Simulation summary

Calculations on the gas-phase dissociative electron attachment e⁻ + AlMe2(iPr-amd) → AlMe2 + iPr-amd⁻ (iPr-amd: N,N'-diisopropylacetamidinato) with ωB97M-V//ωB97X-D3(BJ) (remark: not checked against measurements) yield a thermodynamic threshold (T = 0 K) of 3.43 eV.
With r2SCAN, we obtain for a Zn atom (neighbours O at 1.90, 1.97, 2.01 and 2.15 Å; nearest metal Zn at 2.70 Å; 2.72 Å from the defect) at an O vacancy (charge +2; the missing O was bonded to 4 Zn; nearest metals Zn at 1.7 Å, Zn at 2.4 Å, Zn at 2.7 Å, Zn at 2.9 Å and In at 3.1 Å) in indium zinc oxide (amorphous, 1 In per 5 Zn) (remark: such values missed their lab check; a learned potential made the glass; includes a lasting rearrangement of the glass) a ⁶⁷Zn NQCC (C_Q) of -25.3 MHz and a quadrupole asymmetry parameter η of 0.70.
Calculations on a single Cd adatom on suspended graphene containing a divacancy with its 4 edge atoms alternately replaced by N and O with r2SCAN+rVV10 (remark: this method missed its lab check; may not be converged) yield a binding energy at the most stable site, relative to the free atom (positive = bound) of 0.26 eV, a ΔE_TS for atom permeation, referenced to the gas-phase atom of 1.05 eV, a formation energy at the most stable site, referenced to bulk Cd of 1.07 eV, a formation energy of the pass-through transition state, referenced to bulk Cd of 2.37 eV, an energy of the most strongly bound site measured from the adatom state on the pristine sheet of -0.08 eV and a transition-state energy for passing through the sheet, relative to an adatom on the pristine sheet of 1.22 eV.
With optB86b-vdW on r2SCAN geometries, we obtain for In on Al's site in PtAl2 (space group Fm-3m) (remark: not checked against measurements) a defect formation energy of dissolved In, chemical potentials fixed by bulk In and bulk Al of 0.99 eV.
Calculations on a Ga atom (bonded to 5 O; to 4 O without the defect; 3.14 Å from the defect) at interstitial H (charge -1; as a hydroxyl; nearest metals In at 2.4 Å, Ga at 2.6 Å, In at 2.8 Å, Ga at 3.1 Å and Ga at 3.3 Å) in indium gallium oxide (amorphous, 1 In per 1 Ga) with r2SCAN (remark: such values missed their lab check; a learned potential made the glass; metals trap two of the electrons, and in HSE06 such forms are almost never as stable as charge +1) yield a nuclear quadrupole coupling constant C_Q of ⁷¹Ga of 20.5 MHz and a quadrupole asymmetry parameter η of 0.27.
Calculations on a carbon interstitial (C_i) in B1 MgO (defect charge of +4) with r2SCAN yield a radial distance R of the 4 nearest O atoms from C of 1.41 Å, a harmonic carbon–oxygen stretch constant for the 4 closest oxygen atoms of 11.5 eV/Å², a radial distance R of the 4 nearest Mg atoms from C of 2.21 Å and a harmonic carbon–magnesium stretch constant for the 4 closest magnesium atoms of 7.5 eV/Å².
Calculations on the transition state in the aqueous cleavage of the Si-Si bond of SiH2(OH)-SiH3 (a cluster model of silicon) by acid hydrolysis with H3O⁺ (3 further explicit waters, etchant at 1 mol/L, direct path with no adduct; at this point: Si-O forms, Si-Si breaks and 3 H transfers) with ωB97M-V/SMD//B3LYP-D4 yield a Wiberg bond index (WBI) for the Si-Si bond to the departing group of 0.23, an IAO partial charge of the central Si of 1.31 e, a net atomic charge of the leaving Si from IAO population analysis of -0.25 e and a Wiberg index of the developing Si···O bond of 0.66.
With r2SCAN, we obtain for ZnSe (F-43m) with Cu on 3.12% of the Zn sites (6.9×10²⁰ cm⁻³) (periodic array of neutral dopants, at the undoped r2SCAN lattice, site symmetry -43m) (remark: not checked against measurements) an avg. NN bond length at the Cu atom of 2.416 Å, a distance of Cu from the ideal lattice position of 0.00 Å, a magnetic moment per impurity atom of 0.83 μ_B and a mean nearest-neighbour distance at the substitution site in the pristine host of 2.454 Å.
Calculations on a C atom (in a molecule with no bond to the surface; bonded to H, C and N; 0.2 Å above the adsorbate-free surface's top heavy atom) of intact adsorbed imidazole on SiO2(101) (α-cristobalite, OSiMe3: 2.4 nm⁻², OH: 2.4 nm⁻²) (surface concentration Γ = 0.61 nm⁻²) with PBEsol ΔSCF on r2SCAN+rVV10 geometries (remark: its lab check passed, but had no case like this; one of several forms of this termination) yield an E_B(C 1s) (adsorbate-free surface E_vac = 0, calibrated to one experimental line) of 290.44 eV.
With r2SCAN+rVV10, we obtain for the reaction Ge-O + HBr → Ge-Br + H-O of one molecule with one Ge-O bond in a-GeO2 (for one representative 1.76 Å Ge–O bond, attacked Ge coordinated by 4 O, leaving O by 2 Ge, Ge–O–Ge angle 116°) (remark: a learned potential made the glass; the attacked bond doesn't fully break) a ZPE-corrected minus uncorrected reaction energy (both measured from the free gas and the empty glass) of 0.16 eV.
Calculations on the Mn_Ti substitutional defect at the (131) twin boundary in C54-type TiSi2 (in place of one titanium atom 0.4 Å off the boundary plane, one impurity atom per 0.73 nm², indexed with a < b < c) with r2SCAN (remark: not checked against measurements) yield an E_seg relative to a substitutional site in bulk TiSi2 (negative if bound) of 0.05 eV.
With r2SCAN, we obtain for Y on La's site next to Zr on La's site in hexagonal La2O3 (space group P-3m1) (charge -1) a Bader charge of one O atom 4.1 Å from the defect center of -1.43 e, an O Bader charge averaged over 2 atoms located 4.2 Å from the center of the defect of -1.41 e, a Bader charge of one O atom 4.4 Å from the defect center of -1.45 e and a La Bader charge averaged over 3 atoms located 4.5 Å from the center of the defect of 2.08 e.
With HSE06, we obtain for a niobium dopant on an aluminum site (NbAl) in alpha-Al2O3 (space group R-3c) (-1 charge state, S = 3/2, symmetry close to C3) an integrated spin density summed over all Al sites of 0.11 electrons, an integrated spin density summed over all Nb sites of 2.19 electrons and an integrated spin density summed over all O sites of 0.69 electrons.
Calculations on a Cl atom (in Cl3Ta; bonded to Ta) of reacted TaCl5 (split into Cl3Ta (on Co and Si), Cl (on Si) and Cl (on Co and Si)) on adsorbate-free CoSi2(111) cut to expose an intact Si-Co-Si sandwich layer (surface concentration Γ = 0.91 nm⁻²) with RPBE ΔSCF on r2SCAN+rVV10 geometries (remark: not checked against measurements; other products may be lower) yield a ΔE_B(Cl 2p3/2) + Φ(adsorbate-free surface), relative to the average over 5 Cl bonded to Ta in gaseous TaCl5 of -2.72 eV.
Calculations on the N primary knock-on atom (PKA) in BN (space group F-43m) (E_recoil = 32.6 eV, single run, T = 0 K, N = 184 atoms, CN = 4 (B), PKA direction [-0.08 -1 -0.75], 33° off the PKA→B bond vector, impact parameter b = 0.4 Å to N 2.5 Å ahead) with PBEsol on r2SCAN geometries (remark: not checked against measurements) yield a stored energy E_stored of the displacement damage after structural relaxation of 13.94 eV.
With optB86b-vdW, we obtain for single-layer SnS2 stacked on polar single-layer In2Te3 with the α-In2Se3 structure (SnS2 (2×2) rotated 30° on the six-coordinate face of the polar monolayer (√3×√3), the latter strained to match and polarized away from the interface) (remark: not checked against measurements; rough, as the gap is nearly or fully closed; sensitive to the choice of valence shells) an interlayer binding energy E_b of 16.26 meV Å⁻² and a van der Waals gap (distance between facing atomic planes) of 3.400 Å.
With r2SCAN ΔSCF on r2SCAN+rVV10 geometries, we obtain for a C atom (bonded to 2 H, C and I) of intact adsorbed EtI on clean W(110) (surface concentration Γ = 0.88 nm⁻²) (remark: not checked against measurements; at best metastable, as a reacted form is lower) a core-level C 1s binding-energy shift (relative to C bonded to 2 H, C and I in gaseous EtI, after adding the adsorbate-free surface's work function) of -2.76 eV, an initial-state part of the C 1s shift (relative to C bonded to 2 H, C and I in gaseous EtI, after adding the adsorbate-free surface's work function) of 0.77 eV and a final-state (screening) part of the C 1s shift (relative to C bonded to 2 H, C and I in gaseous EtI, after adding the adsorbate-free surface's work function) of -3.53 eV.
With ωB97M-V//r2SCAN+rVV10, we obtain for the reaction ZrI2* + F* + HI(g) → ZrI3* + HF(g) at a top Zr atom (originally bonded to 6 F) on amorphous ZrF4 (1.39 nm² surface cell) (remark: not checked against measurements; one site of one small amorphous model) a ΔE_uptake of the ligand of 0.81 eV.
With r2SCAN with semicore states, we obtain for an In atom (bonded to 6 O at 2.02 to 2.57 Å) in indium gallium oxide (amorphous, 2 In per 1 Ga) (defect-free quenched configuration #5) (remark: such values missed their lab check, which had only other elements; a learned potential made the glass) a ¹¹⁵In C_Q of -342 MHz.
Calculations on the dissociation of adsorbed CH3OH into adsorbed CH3O and H on F-precovered Mo(321) (10.8 F atoms per nm²) (surface cell area 1.11 nm²) with r2SCAN+rVV10//rev-vdW-DF2 (remark: the same calculation in rev-vdW-DF2 missed its lab check on clean surfaces' barriers; any barrier to entering the layer is left out) yield a transition-state energy relative to the gas-phase reactant of -0.15 eV.
With DD-PBE0, we obtain for H interstitial in amorphous In-Sn-O (In:Sn = 1:1) (remark: a learned potential made the glass; not checked against measurements) a σ[ε(+1/-1)] over sites (q = -1: hydride only) of 0.17 eV.
With HISS + one-dimensional multiphonon theory with HSE06 coupling, we obtain for an antimony dopant on a cadmium site (SbCd) in zinc-blende CdTe (space group F-43m) (total spin moment of 1 μB in the +2 charge state and 0 μB in the +1 charge state) (remark: other routes probably dominate; such values missed their lab check badly, and real capture can be far faster) a hole trapping cross-section at 300 K, direct multiphonon mechanism, trap charge +1 before capture of 2.3e-19 cm².
With PBEsol (partly with r2SCAN force constants) + T-matrix and Boltzmann transport, we obtain for a substitutional tellurium impurity (TeGe) in diamond-cubic Ge (space group Fd-3m) (q = +1, 1 unpaired spin, defect density 1e20 cm⁻³, without phonon-carrier scattering) (remark: the same calculation in r2SCAN missed its lab check on dopants that give free carriers; leaves out scattering by the defect's spin or reorientation; from a small supercell, whose images affect the defect strongly; the host's gap nearly or wholly closes in this functional) a lattice thermal conductivity at 300 K with defect scattering from the mass difference only of 43.1 W m⁻¹ K⁻¹ and a LTC at 300 K with the defect modelled solely by changes in interatomic force constants of 38.3 W m⁻¹ K⁻¹.
With PBEsol, we obtain for the band of the symmetric Ga-C stretch of CH3 bonded to Ga (one mode per cell) at the reacting site after the step GaMe3 → GaMe2* + Me* on clean Ir(111) (cell area 1.0 nm²) (remark: not checked against measurements; the product may have lower forms) an absolute IR intensity A per cell (E-field perpendicular to the surface) of 2.4 km/mol.